| Crystal | Symmetry | System | Theory | Work function [eV] |
|---|---|---|---|---|
| tetragonal Sc<sub>2</sub>HfIn<sub>3</sub> | P4/mmm, no. 123 | (110) slab, 8.9 Å thin film | HSE | 3.8 |
| monoclinic Au<sub>6</sub>AgIn<sub>3</sub> | P2<sub>1</sub>/m, no. 11 | (010) slab, 4.6 Å thin film | TM | 4.5 |